Calculated properties

With rev-vdW-DF2, we obtain for an ordered monolayer of the carboxylic acid C12H25NO2 (R-COOH → RCOO* + ½ H2, R = 11-aminoundecyl) on adsorbate-free Ni(111) surface (packing density 5.5 molecules/nm², 2 per supercell) (remark: not checked against measurements; uncertain by about 0.2 μB) a change in slab spin moment due to the molecular overlayer (ferromagnetic state) of 0.2 μB per molecule.
With r2SCAN+rVV10 on rev-vdW-DF2 geometries, we obtain for an ordered monolayer of the phosphonic acid C6H6F9O3P (R-PO(OH)2 → RPO3H* + ½ H2, R = 1H,1H,2H,2H-perfluorohexyl) on adsorbate-free Co(0001) surface (packing density 2.72 molecules/nm², 1 per supercell) (remark: not checked against measurements; uncertain by about 0.2 μB) a change in slab spin moment due to the molecular overlayer (ferromagnetic state) of 0.7 μB per molecule.